r²SCAN+rVV10 with HSE06 band edges predicts that an Ag interstitial in triclinic Ge4SeS3 (No. 2) (an ordered alloy, in the growth that favours it most, with chemical potentials relative to the elements of 0 eV for Ag) (remark: a lower state may be missing; the defect may not keep this charge in a larger cell; not checked against measurements) has a defect formation energy ΔH_D,q (q = +2, E_F = E_V) of 0.63 eV.
r²SCAN+rVV10 with HSE06 band edges gives Sn incorporated on the Se sublattice in triclinic Ge4Se3S (No. 2) (an ordered alloy, on the 2i site with 3 Ge neighbours at a mean 2.57 Å, in the growth that favours it most, with chemical potentials relative to the elements of -0.47 eV for Sn and -0.48 eV for Se) (remark: a lower state may be missing; not checked against measurements) a defect formation energy ΔH_D,q (q = -1, E_F = E_V) of 2.90 eV and a defect formation energy ΔH_D,q (q = -2, E_F = E_V) of 3.77 eV.
r²SCAN+rVV10 with HSE06 band edges gives a Ti interstitial in rhombohedral bismuth selenide (No. 166) (in the growth that favours it most, with chemical potentials relative to the elements of -2.47 eV for Ti) (remark: a lower state may be missing; not checked against measurements) a defect formation energy ΔH_D,q (q = +4, E_F = E_V) of -0.81 eV, a defect formation energy ΔH_D,q (q = +3, E_F = E_V) of -0.51 eV, a defect formation energy ΔH_D,q (q = +2, E_F = E_V) of 0.20 eV and a defect formation energy at mid-gap of 0.70 eV.
r²SCAN with HSE06 band edges gives Ga incorporated on the Nb sublattice in zeta-niobium pentoxide (in the growth that favours it most, with chemical potentials relative to the elements of -3.64 eV for Ga and -7.36 eV for Nb) (remark: not checked against measurements) a defect formation energy ΔH_D,q (q = 0, E_F = E_V) of 3.58 eV.
r²SCAN+rVV10 with HSE06 band edges gives H on As's site in Al4Sb3As (P-43m) (an ordered alloy, in the growth that favours it most, with chemical potentials relative to the elements of -0.71 eV for H and -1.22 eV for As) (remark: not checked against measurements) a defect formation energy ΔH_D,q (q = +2, E_F = E_V) of 2.29 eV, a defect formation energy ΔH_D,q (q = +1, E_F = E_V) of 3.02 eV, a defect formation energy ΔH_D,q (q = 0, E_F = E_V) of 3.29 eV, a defect formation energy ΔH_D,q (q = -1, E_F = E_V) of 4.37 eV, a defect formation energy ΔH_D,q (q = -2, E_F = E_V) of 5.55 eV and a defect formation energy at mid-gap of 3.29 eV.
r²SCAN with HSE06 band edges predicts that Ba on Si's site in HfSiO4 (I41/amd) (in the growth that favours it most, with chemical potentials relative to the elements of -5.95 eV for Ba and -7.1 eV for Si) (remark: not converged with the cell's size; not checked against measurements) has a defect formation energy ΔH_D,q (q = +3, E_F = E_V) of 5.44 eV, a defect formation energy ΔH_D,q (q = +2, E_F = E_V) of 6.34 eV, a defect formation energy ΔH_D,q (q = +1, E_F = E_V) of 7.27 eV, a defect formation energy ΔH_D,q (q = 0, E_F = E_V) of 8.85 eV, a defect formation energy ΔH_D,q (q = -2, E_F = E_V) of 14.80 eV and a defect formation energy at mid-gap of 7.55 eV.
r²SCAN with HSE06 band edges predicts that Pb incorporated on the Mg sublattice in cubic MgZn7Se8 (No. 216) (an ordered alloy, in the growth that favours it most, with chemical potentials relative to the elements of 0 eV for Pb and -1.6 eV for Mg) (remark: not checked against measurements) has a defect formation energy ΔH_D,q (q = +2, E_F = E_V) of -0.14 eV, a defect formation energy ΔH_D,q (q = +1, E_F = E_V) of 0.39 eV, a defect formation energy ΔH_D,q (q = 0, E_F = E_V) of 1.55 eV and a defect formation energy at mid-gap of 1.55 eV.
r²SCAN with HSE06 band edges predicts that Sb incorporated on the Ga sublattice in luzonite Ga3AlAs4 (an ordered alloy, in the growth that favours it most, with chemical potentials relative to the elements of 0 eV for Sb and -0.9 eV for Ga) (remark: not checked against measurements) has a defect formation energy ΔH_D,q (q = +2, E_F = E_V) of 0.09 eV, a defect formation energy ΔH_D,q (q = +1, E_F = E_V) of 0.79 eV, a defect formation energy ΔH_D,q (q = 0, E_F = E_V) of 1.92 eV, a defect formation energy ΔH_D,q (q = -1, E_F = E_V) of 3.75 eV, a defect formation energy ΔH_D,q (q = -2, E_F = E_V) of 5.73 eV and a defect formation energy at mid-gap of 1.62 eV.